First-principles data

Mg4La2AuAg [#38] was studied in HSE06, where its N(E) within ~0.4 eV of E_F equals 0.505 states/eV per atom.
the (010) HfIrAl2 surface [#63] (9.6 Å film) was studied in r2SCAN, where its WF equals 3.57 eV.